{"formula": "pristine Mo(110)", "case": "surface Mo atom (bonded to 10 Mo, and to Al of the adsorbate; 0.1 Å above the adsorbate-free surface's top heavy atom; one of 2 alike) beside intact adsorbed AlMe2Cl, coverage 0.89 per nm²", "xc": "r2SCAN on r2SCAN+rVV10 geometries", "remark": "at best metastable, as a reacted form is lower", "ground-state partial charge on Mo from Bader analysis [e]": 0.02, "final-state Bader charge of Mo, including the core-hole charge [e]": -0.43}